Computed values

crystal & symmetry & case & functional & remark & result \\
\hline
cubic NiCuAl₂ & No. 225 & (110) slab, t_film = 4.1 Å & r²SCAN & - & density of states within about 0.2 eV of the Fermi level 0.323 states/eV per atom \\
tetragonal RhPdAs & No. 129 & (100) slab, t_film = 5.8 Å & r²SCAN & - & density of states within about 0.2 eV of the Fermi level 0.545 states/eV per atom \\
CaPtAl & Pnma & (100) surface, 14.2 Å film & WC & - & density of states within about 0.2 eV of the Fermi level 0.575 states/eV per atom \\
tetragonal CaMnFeSi₂ & No. 119 & (100) slab, t_film = 3.8 Å & GGA-PBEsol & doubtful & density of states within about 0.2 eV of the Fermi level 0.605 states/eV per atom; spin polarisation near the Fermi level 8.34 % \\
monoclinic MnFe₂Ni₃ & No. 12 & (100) slab, t_film = 3.7 Å & r²SCAN & - & density of states within about 0.2 eV of the Fermi level 0.677 states/eV per atom; spin polarisation near the Fermi level -55.78 %; largest spin moment on one atom 3.631 μB \\
tetragonal Ni₄Al & No. 87 & (001) slab, t_film = 7.1 Å & LDA & - & density of states within about 0.2 eV of the Fermi level 1.609 states/eV per atom \\
tetragonal Ta₈Cr & No. 139 & (110) slab, t_film = 13.8 Å & GGA-PBEsol & - & density of states within about 0.2 eV of the Fermi level 1.279 states/eV per atom \\
cubic CaLaCuGa & No. 216 & (110) slab, t_film = 10.2 Å & r²SCAN & - & density of states within about 0.2 eV of the Fermi level 0.518 states/eV per atom \\
rhombohedral Ni₂CuAl₂ & No. 160 & (112̄0) slab, t_film = 6.7 Å & HSE & - & density of states within about 0.2 eV of the Fermi level 0.374 states/eV per atom \\
hexagonal SrGa₅ & No. 191 & (112̄0) slab, t_film = 11.4 Å & GGA-PBEsol & doubtful & density of states within about 0.2 eV of the Fermi level 0.488 states/eV per atom \\
monoclinic IrBi₂ & No. 12 & (001) slab, t_film = 5.8 Å & MGGAC & doubtful: the cells may differ in a second way, such as a distortion that only some of them made, so their differences needn't come from the stated change & density of states within about 0.2 eV of the Fermi level 0.638 states/eV per atom \\
CaZrP & P4/nmm & (100) surface, 10.3 Å film & HSE & - & density of states within about 0.2 eV of the Fermi level 0.458 states/eV per atom \\
tetragonal VNi & No. 123 & (110) slab, t_film = 8.8 Å & GGA-PBEsol & - & density of states within about 0.2 eV of the Fermi level 1.276 states/eV per atom \\
Mg4IrPtIn2 & P-6m2 & - & HSE12 & - & density of states within about 0.2 eV of the Fermi level 0.410 states/eV per atom \\
MgScIr2Ga2 & P-3m1 & (11-20) surface, 4.3 Å film & HSE12 & doubtful & density of states within about 0.2 eV of the Fermi level 0.246 states/eV per atom \\
TiNbSi4 & C2/m & (110) surface, 10.2 Å film & HSE & - & density of states within about 0.2 eV of the Fermi level 0.284 states/eV per atom \\
RuB & P-6m2 & - & HSE & - & density of states within about 0.2 eV of the Fermi level 0.207 states/eV per atom; mean Fermi velocity 8.579 10⁵ m/s \\
Pt & - & (311) slab, t_film = 7.1 Å & HSE12s & - & density of states within about 0.2 eV of the Fermi level 0.949 states/eV per atom \\
monoclinic ZrPtSe₂Te₂ & No. 8 & - & HSE06+D3(BJ) & - & density of states within about 0.2 eV of the Fermi level 0.066 states/eV per atom \\
tetragonal VWPd₄ & No. 123 & (110) slab, t_film = 3.9 Å & HSE & doubtful & density of states within about 0.2 eV of the Fermi level 0.495 states/eV per atom \\
cubic TaCoNiAl & No. 216 & - & HISS & - & density of states within about 0.2 eV of the Fermi level 0.699 states/eV per atom; mean Fermi velocity 3.263 10⁵ m/s \\
orthorhombic UTcC₂ & No. 62 & (001) slab, t_film = 5.5 Å & HSE & - & density of states within about 0.2 eV of the Fermi level 0.538 states/eV per atom \\
tetragonal CaY₂Zn₂ & No. 127 & - & HSE & - & density of states within about 0.2 eV of the Fermi level 0.825 states/eV per atom \\
monoclinic Ta₂WS₅Se & No. 8 & - & r²SCAN+D3(BJ) & - & density of states within about 0.2 eV of the Fermi level 0.533 states/eV per atom \\
tetragonal MnPd₃Ga₂ & No. 123 & (110) slab, t_film = 6.6 Å & HSE & doubtful & density of states within about 0.2 eV of the Fermi level 0.305 states/eV per atom \\
orthorhombic Sc₃Se₂S & No. 71 & (001) slab, t_film = 5.7 Å & HISS & - & density of states within about 0.2 eV of the Fermi level 0.372 states/eV per atom \\
trigonal Ni₂CuIn₂ & No. 156 & (112̄0) slab, t_film = 4.2 Å & LDA & - & density of states within about 0.2 eV of the Fermi level 0.687 states/eV per atom \\
Pt₂Cu & - & (001) thin film, ca. 11 Å thick, outermost platinum exchanged for nickel & HSE & - & density of states within about 0.2 eV of the Fermi level 0.346 states/eV per atom; spin polarisation near the Fermi level -6.33 %; largest spin moment on one atom 1.008 μB \\
rhombohedral Ta₂W₂Mo & No. 166 & (101̄1) slab, t_film = 11.3 Å & GGA-PBEsol & - & density of states within about 0.2 eV of the Fermi level 0.834 states/eV per atom \\
Heusler ScPd₂Pb & - & - & r²SCAN-L & - & density of states within about 0.2 eV of the Fermi level 0.500 states/eV per atom; mean Fermi velocity 5.371 10⁵ m/s \\
tetragonal Mo₂Pd₃ & No. 139 & - & SCAN+rVV10 & - & density of states within about 0.2 eV of the Fermi level 0.855 states/eV per atom \\
rhombohedral CoPdSi₄ & No. 166 & (112̄0) slab, t_film = 3.9 Å & GGA-PBEsol & - & density of states within about 0.2 eV of the Fermi level 0.428 states/eV per atom \\